Calculated properties

At the r2SCAN+D3(BJ) level, a neutral C antisite on the Si site in Ge2SiC [P-4m2, no. 115] (32-atom cell) shows a density of states within about 0.4 eV of the Fermi energy of 0.050 states/eV per atom.
According to PBEsol, CSi3 [P3m1, no. 156] has a density of states within about 0.4 eV of the Fermi energy of 0.229 states/eV per atom.
According to LDA, Ta at the Nb position in Nb2CN [P-3m1, no. 164] (under +2% of biaxial strain in the (0001) plane, 1 in 18) has a density of states within about 0.4 eV of the Fermi energy of 0.424 states/eV per atom.
According to LDA, a two-dimensional crystal of Sn3GeTe3SSe4 (remark: doubtful) has a density of states within about 0.4 eV of the Fermi energy of 0.344 states/eV per atom.
According to PBE, I at the Se position (next to 2 Sn and 1 Zr) in ZrSnSe4 [P2/m, no. 10] (1 in 16) has a density of states within about 0.4 eV of the Fermi energy of 0.207 states/eV per atom.
At the PBE+D3(BJ) level, Nb4S5Te3 [Cm, no. 8] shows a density of states within about 0.4 eV of the Fermi energy of 0.690 states/eV per atom.
At the LDA level, Ge at the Al position in ThAl2 [Fd-3m, no. 227] (1 in 16) shows a density of states within about 0.4 eV of the Fermi energy of 0.816 states/eV per atom.
According to r2SCAN, Ti2TaVSi8 [C222, no. 21] has a density of states within about 0.4 eV of the Fermi energy of 0.291 states/eV per atom.
According to PBEsol, a two-dimensional crystal of PdTa2S3Te2Se has a density of states within about 0.4 eV of the Fermi energy of 0.255 states/eV per atom.
At the PBEsol level, W at the Ti position in Hf2ZrTiN4 [P2/m, no. 10] (1 in 4) shows a density of states within about 0.4 eV of the Fermi energy of 0.351 states/eV per atom.
At the vdW-DF-C09 level, Mg substituting for Na in Na2Ti2Sb2O [I4/mmm] (10% Mg) shows a density of states within about 0.4 eV of the Fermi energy of 0.487 states/eV per atom.
According to PBE, Si substituting for Ge (site 1 of 2) in R8 Ge [R-3] (1 in 32) has a density of states within about 0.4 eV of the Fermi energy of 0.140 states/eV per atom.
According to PBEsol, Mn at the Cr position in WCrSi4 [C2/m, no. 12] (1 in 6) has a density of states within about 0.4 eV of the Fermi energy of 0.201 states/eV per atom, a spin polarisation of the electronic states near the Fermi level of 6.47 %, a net spin magnetic moment per cell of 0.337 μ_B and a maximum atom-resolved spin moment of 0.285 μ_B.
According to PBEsol, a neutral B vacancy defect in YRu3B2 [P6/mmm, no. 191] (36-atom cell) has a density of states within about 0.4 eV of the Fermi energy of 0.737 states/eV per atom.
At the rev-vdW-DF2 level, Sb at the Nb position in 3R-NbS2 [R3m, no. 160] (8.33% Sb) shows a density of states within about 0.4 eV of the Fermi energy of 0.543 states/eV per atom.
At the PBE level, a neutral Si-on-Ta antisite (site 2 of 2) in TaSiC2 [P3m1] (32-atom cell) shows a density of states within about 0.4 eV of the Fermi energy of 0.305 states/eV per atom.
At the LDA level, Y2Zn17 [R-3m] shows a density of states within about 0.4 eV of the Fermi energy of 0.245 states/eV per atom.
At the r2SCAN level, Na3AgIn2 [Fd-3m, no. 227] shows a density of states within about 0.4 eV of the Fermi energy of 0.330 states/eV per atom.
According to LDA, Sn at the Hf position (4-fold site) in Hf4CN2 [I-4m2, no. 119] (1 in 20) has a density of states within about 0.4 eV of the Fermi energy of 0.437 states/eV per atom.
At the LAK level, D022 VAl3 [I4/mmm] shows a density of states within about 0.4 eV of the Fermi energy of 0.196 states/eV per atom.
According to LDA, a neutral N vacancy defect (site 2 of 2) in delta-MoN [P6_3mc, no. 186] (32-atom cell) has a density of states within about 0.4 eV of the Fermi energy of 0.434 states/eV per atom.
At the PBE+D3(BJ) level, Al2NAs [P3m1, no. 156] shows a density of states within about 0.4 eV of the Fermi energy of 0.113 states/eV per atom.
According to LDA, HfTiIr2Si4 [Pm, no. 6] has a density of states within about 0.4 eV of the Fermi energy of 0.510 states/eV per atom.
At the PBE level, a neutral Sn vacancy defect in Li4Mg2PbSn [R-3m, no. 166] (32-atom cell) shows a density of states within about 0.4 eV of the Fermi energy of 0.259 states/eV per atom.